When the reaction O-[C3H9Si]* + ZrCl4 → O-ZrCl3* + [C3H9Si]Cl at a full inhibitor layer of (dimethylamino)trimethylsilane (bound by SiMe3(NMe2) + H* → SiC3H9* + C2H7N; 2.5 per nm²), less one molecule per cell, on a-HfO2 slab with 6.7 surface OH per nm² (10 Pa gas pressure, 1.19 nm² cell) is calculated with transition-state theory on ωB97M-V//r²SCAN+rVV10 (remark: not checked against measurements; one patch of a glass that a learned potential made; with estimated vibrations), the log10(r_net / s⁻¹) per site at 150 °C, competing reactions neglected is -14.7, the log10(r_net / s⁻¹) per site at 250 °C, competing reactions neglected is -9.4 and the log10(r_net / s⁻¹) per site at 350 °C, competing reactions neglected is -5.8. We ran optB88-vdW//r²SCAN+rVV10 on the reaction Ru(tmm)(CO)3 → Ru(tmm)(CO)2* + CO* (Ru(tmm)(CO)3 = tricarbonyl(trimethylenemethane)ruthenium) at a full inhibitor layer of (dimethylamino)dimethyl(octyl)silane (bound by SiMe2(nOct)(NMe2) → SiC12H28N* + ½ H2; 1.1 per nm²) on clean (100) surface of TiN (1.78 nm² supercell) (remark: not checked against measurements; from a constrained structure, not a true saddle; other bonds change too; the top may be a constrained point on the way into the layer) and found that its E_TS − E(separated reactants) is 0.33 eV, its surface reaction barrier starting from the adsorbed state is 1.01 eV and its change in transition-state energy due to the inhibitor (inhibited − uninhibited, most favorable site on each) is 0.90 eV. When the reaction [C5H14NSi]* + InCp → C5H5* + [C5H14NSi]In* (InCp = (cyclopentadienyl)indium) at a full inhibitor layer of (dimethylamino)trimethylsilane (bound by SiMe3(NMe2) → SiC5H14N* + ½ H2; 2.0 per nm²) on bare Mo(110) surface (10 Pa gas pressure, 1.54 nm² cell) is calculated with transition-state theory on optB88-vdW//r²SCAN+rVV10 (remark: not checked against measurements; from a constrained structure, not a true saddle; with estimated vibrations), the base-10 logarithm of the unimolecular rate constant from the adsorbed state in s⁻¹ at 250 °C is 1.6. We ran rev-vdW-DF2//r²SCAN+rVV10 on the reaction Ru(EtCp)2 → C14H17Ru* + H* (by C-H scission; Ru(EtCp)2 = bis(ethylcyclopentadienyl)ruthenium) at a full inhibitor layer of (tert-butyl)(dimethylamino)dimethylsilane (bound by SiMe2(tBu)(NMe2) → SiC8H20N* + ½ H2; 1.9 per nm²), less one molecule per cell, on bare Ru(0001) surface (1.57 nm² supercell) (remark: not checked against measurements; an unconfirmed saddle; the inhibitors move aside, over an unknown barrier) and found that its E_TS − E(separated reactants) is -1.02 eV, its surface reaction barrier starting from the adsorbed state is 0.38 eV and its change in transition-state energy due to the inhibitor (inhibited − uninhibited, most favorable site on each) is 0.81 eV. When MoO2Br2 adsorbed on a full inhibitor layer of butanethiol (bound by BuSH → C4H9S* + ½ H2; 6.1 per nm²), less one molecule per cell, on bare W(110) (1.48 nm² cell, gas at 10 Pa) is calculated with transition-state theory on r²SCAN+rVV10 (remark: not checked against measurements; it binds more strongly between the inhibitors; the adsorbed precursor is ionized, so this holds only at about one per cell; the reference layer relaxed to a lower form; with estimated vibrations), the log10(equilibrium coverage) of the molecularly adsorbed species at 400 °C, as a fraction of sites and with reactions neglected is -5.7. We ran r²SCAN+rVV10 on tetrakis(dimethylamido)hafnium adsorbed on a full inhibitor layer of trimethoxy(propyl)silane (bound by Si(nPr)(OMe)3 → SiC6H15O3* + ½ H2; 1.4 per nm²), less one molecule per cell, on bare Co(0001) surface (1.47 nm² supercell) and found that its shortest adsorbate–surface Hf–Co distance (Hf of the adsorbate, Co of the surface) is 2.87 Å, its shortest adsorbate–surface N–Co distance (N of the adsorbate, Co of the surface) is 2.01 Å, its vertical position of the precursor's Hf atom relative to the topmost non-hydrogen atom of the unperturbed layer, positive above is -1.3 Å and its Bader charge of the adsorbate is 0.01 e. When the reaction O-[C3H9Si]* + Mo(MeCp)(CO)2(NO) → O-Mo(CO)2(NO)* + [C3H9Si]MeCp (Mo(MeCp)(CO)2(NO) = dicarbonyl(methylcyclopentadienyl)(nitrosyl)molybdenum) at a full inhibitor layer of (dimethylamino)trimethylsilane (bound by SiMe3(NMe2) + H* → SiC3H9* + C2H7N; 2.8 per nm²), less one molecule per cell, on amorphous SiO2 with 4.1 OH per nm² (1.45 nm² cell) is calculated with r²SCAN+rVV10 (remark: not checked against measurements; a higher saddle may lie on the way; an unconfirmed saddle; one patch of a glass that a learned potential made; the slab has a lower form), the E_TS − E(separated reactants) is 2.88 eV and the surface reaction barrier starting from the adsorbed state is 3.59 eV. We ran r²SCAN+rVV10 on the reaction C4H7O2* + H2 → nPrCOOH + H* at a full inhibitor layer of butanoic acid (bound by nPrCOOH → C4H7O2* + ½ H2; 6.1 per nm²) on bare Cu(111) surface (1.48 nm² supercell) and found that its H–O separation at the saddle point for the bond that forms is 1.33 Å, its H-H distance at the transition state, for a bond that the reaction breaks is 0.96 Å, its O-Cu interatomic distance at the TS geometry (shorter of two bonds broken in the reaction) is 2.01 Å, its oxygen–copper distance in the transition state for the longer of the two such bonds broken in the reaction is 3.00 Å, its lower limit of the transition-state imaginary frequency is 731 cm-1 and its zero-point energy correction to the transition-state energy relative to the separated reactants is 0.06 eV. When the reaction [C8H17O3P]H* + HfCp(NMe2)3 → [C8H17O3P]Hf(C5H5)(NMe2)2* + HNMe2 (HfCp(NMe2)3 = (cyclopentadienyl)tris(dimethylamido)hafnium) at a full inhibitor layer of octylphosphonic acid (bound by OctPO3H2 + NH2* → PC8H18O3* + NH3; 4.3 per nm²), less one molecule per cell, on amorphous Si3N4 surface with 4.3 NH2 nm⁻² and 4.3 NH nm⁻² (10 Pa gas pressure, 1.16 nm² cell) is calculated with transition-state theory on rev-vdW-DF2//r²SCAN+rVV10 (remark: not checked against measurements; its edge-sharing tetrahedra may be unusually reactive; one patch of a glass that a learned potential made; the reference layer relaxed to a lower form; the slab has a lower form; with estimated vibrations), the E_a(from adsorbed state, 250 °C) in the Arrhenius rate law is 1.88 eV, the base-10 logarithm of the unimolecular rate constant from the adsorbed state in s⁻¹ at 250 °C is -9.2, the log10(k_−1/s⁻¹) for the reverse step at 250 °C is -3.1, the −k_B d ln k_des/d(1/T) of the gaseous product at 250 °C is 0.62 eV, the decadic logarithm of the rate constant for release of the gaseous product from the surface in s⁻¹ at 250 °C is 12.4 and the decadic logarithm of the reaction probability per incident molecule at 250 °C is -23.3.